DFT results

Q: What does RPBE give for a single Ir adatom on Cu(111) (remark: the same calculation in r2SCAN+rVV10 missed its lab check on barriers)?
A: The hopping diffusion barrier in the easiest direction is 0.079 eV.

Q: What does DFT (PBEsol) give for the Cu monomer on a monolayer of W strained pseudomorphically to Ru(0001) (remark: not checked against measurements; the added element's arrangement is assumed)?
A: The hopping diffusion barrier in the easiest direction is 0.100 eV.